First-principles data

Within HSE06, a (100) slab of AuCu2In4 (about 11 Å thick (on the ordered crystal's own axes), with Ag for the outermost In) is found to have a computed band gap of 0.00 eV.

A neutral Ta interstitial in Ta4SnC2As (P-6m2) (32-atom cell) was studied in r2SCAN, where its largest shift of a host atom equals 1.975 Å.

Within r2SCAN, a neutral Cr-on-Co antisite defect (Cr(Co)) (next to 10 Co and 2 Cr) in cubic CrCo7 (Fm-3m) (32-atom cell) (remark: doubtful) is found to have a density of states within about 0.4 eV of the Fermi level of 0.885 states/eV per atom, a spin polarisation near the Fermi level of -12.46 %, a net spin moment of the cell of 53.43 μB and a largest spin moment on one atom of 2.442 μB.

a (1 0 0)-oriented tetragonal SrGaAlS4 surface (P4/nbm) (11.0 Å film) was studied in HSE12s+SOC, where its computed band gap equals 4.02 eV.